compound	system	method	remark	ZPE correction to the forward barrier (H) [eV]	ZPE correction to the forward barrier (D) [eV]	ΔZPE of the reverse barrier with hydrogen [eV]	ΔZPE‡_rev (D) [eV]	zero-point energy contribution to ΔE of reaction, with hydrogen [eV]	ΔZPE of reaction for D [eV]
Si_2O≡Si dangling bond near the Si(001)/SiO2 interface	1.2 Å into the Si from interface 1, total charge 0, reaction: Si• + H2O → Si-OH + H	DFT-r2SCAN	one path at one site in one model; the released atom ends up bonded, not free; an end point may not be fully relaxed; more than one step, with one saddle converged; the path dips below its start; only H's modes are counted; not checked against measurements	-0.226	-0.160	-0.099	-0.070	-0.127	-0.090
near-interface oxygen vacancy in a-Al2O3/a-In3GaZn2O8	2.6 Å into the amorphous In3GaZn2O8 from interface 1, total charge 0, reaction: the O vacancy + H2 → 2 H on its cations	DFT-r2SCAN	one path at one site in one model; the reactants have a lower arrangement; only H's modes are counted, with one too many at the saddle; not checked against measurements	-0.098	-0.069	-0.043	-0.030	-0.055	-0.039
silicon dangling bond backed by two Si and one O near the interface of SiO2 on Si0.75Ge0.25(001) biaxially strained to Si	0.7 Å into the Si0.75Ge0.25 from interface 2, total charge 0, reaction: Si• + H2 → Si-H + H	DFT-r2SCAN	one path at one site in one model; the released atom ends up bonded, not free; only H's modes are counted; the same calculation in HSE06 missed its lab check	-0.130	-0.092	-0.139	-0.098	0.009	0.006